Na$_{2}$InGaSe$_{4}$ (#82)
functional: hybrid DFT (HSE06)
calculated minimum direct energy gap: 2.569 eV

GaBAs$_{2}$ (#160), +0.5% biaxial strain in the (10-10) plane
functional: SOGGA11-X
calculated minimum direct energy gap: 2.710 eV

beta-As$_{2}$Te$_{3}$ (#166), -3% uniaxial strain along [0001]
functional: HSE06+D3(BJ)
remark: doubtful: the gap is so narrow that the bands may be crossed or inverted
calculated minimum direct energy gap: 0.124 eV
lab value: unstrained As2Te3 (C2/m): band gap 1.0 eV (298 K)

wurtzite ZnS, +4.5% shear strain between [0001] and [11-20]
functional: DD-PBE0
calculated minimum direct energy gap: 3.395 eV
lab value: unstrained ZnS (2H, P63mc): band gap 3.91 eV (2 K, gap at Gamma)

sphalerite-type CdSe, +1.5% biaxial strain in the (111) plane
functional: PBE0
calculated minimum direct energy gap: 1.765 eV
lab value: unstrained CdSe (zincblende, F-43m): band gap 1.7 eV (300 K)

Mg$_{2}$HgI$_{4}$ (#166)
functional: DFT (r2SCAN)
calculated minimum direct energy gap: 3.558 eV

Cd$_{2}$Zn$_{4}$S$_{3}$Se$_{3}$ (#156), +1% biaxial strain in the (10-10) plane
functional: DD-RSH-CAM
calculated minimum direct energy gap: 2.103 eV

Mg$_{2}$CdZn$_{3}$Te$_{6}$ (#156), +2.4% biaxial strain in the (0001) plane
functional: GW (G₀W₀@HSE06)
calculated minimum direct energy gap: 2.376 eV